Q: What does r2SCAN+SOC give for a substitutional Ti impurity at the Hf site (11-fold site) in hexagonal Ge1 Hf2 (space group No. 189) (1 out of 18)?
A: The density of states within about 0.4 eV of the Fermi level is 0.478 states/eV per atom.

Q: What does HSE06 give for a neutral Zr vacancy (13-fold site) in monoclinic Hf5 N2 Zr3 (space group No. 15) (40-atom simulation cell)?
A: The density of states within about 0.4 eV of the Fermi level is 0.672 states/eV per atom.

Task: estimate the LDA result for trigonal Ge2 Mo3 Si1 Ti3 (space group No. 157).
Answer: density of states within about 0.4 eV of the Fermi level 0.805 states/eV per atom

Q: What does r2SCAN give for Cl substituting for B in PdNi2B (space group Cmcm) (1 in 6)?
A: The density of states within about 0.4 eV of the Fermi level is 0.769 states/eV per atom.

Q: What does PBEsol give for monoclinic As2 In1 Sr2 (space group No. 9)?
A: The density of states within about 0.4 eV of the Fermi level is 0.291 states/eV per atom.

Q: What does TASK give for Cr substituting for V in Nb2V2C3 (space group C2/m) (25% Cr)?
A: The density of states within about 0.4 eV of the Fermi level is 0.453 states/eV per atom.

Q: What does HSE06 give for a substitutional Au impurity at the Ni site in tetragonal Al2 Fe1 Ni1 (space group No. 123) (1 out of 8)?
A: The density of states within about 0.4 eV of the Fermi level is 0.206 states/eV per atom.

Task: estimate the r2SCAN result for NbFe2 (space group Fd-3m).
Answer: density of states within about 0.4 eV of the Fermi level 0.978 states/eV per atom, spin polarisation near the Fermi level 33.85 % and largest spin moment on one atom 2.510 μB

Q: What does HSE12s give for a neutral He interstitial defect in hexagonal Cu1 P1 Sr1 (space group No. 187) (24-atom simulation cell)?
A: The density of states within about 0.4 eV of the Fermi level is 0.086 states/eV per atom.

Task: estimate the BEEF-vdW result for a substitutional In impurity at the Si site (next to 4 Hf and 4 Si) in monoclinic Hf1 Si2 (space group No. 15) (1 out of 20).
Answer: density of states within about 0.4 eV of the Fermi level 0.240 states/eV per atom

Q: What does r2SCAN give for MoRuCoAl9 (space group P1)?
A: The density of states within about 0.4 eV of the Fermi level is 0.255 states/eV per atom, the spin polarisation near the Fermi level is -23.20 % and the largest spin moment on one atom is 1.347 μB.

Task: estimate the BEEF-vdW result for monoclinic Ge4 Si1 Sn5 (space group No. 5).
Answer: density of states within about 0.4 eV of the Fermi level 0.097 states/eV per atom

Q: What does PBEsol give for a substitutional Li impurity at the Cu site in orthorhombic Cu1 Ga1 Zr1 (space group No. 62) (1 out of 8)?
A: The density of states within about 0.4 eV of the Fermi level is 0.695 states/eV per atom.

Q: What does LDA give for A15 V$_{3}$Pd (space group No. 223)?
A: The density of states within about 0.4 eV of the Fermi level is 1.378 states/eV per atom.

Q: What does rVV10 give for Mo3SnS4Se4 (space group P3m1)?
A: The density of states within about 0.4 eV of the Fermi level is 0.224 states/eV per atom.

Q: What does r2SCAN give for a substitutional I impurity at the S site in hexagonal Hf2 S1 (space group No. 194) (1 out of 8)?
A: The density of states within about 0.4 eV of the Fermi level is 0.487 states/eV per atom.